Simulation summary

hybrid DFT (HSE06) predicts that AgSeO2F (P21/m) has an avg. NN distance at the Ag site (7 neighbors) of 2.647 Å.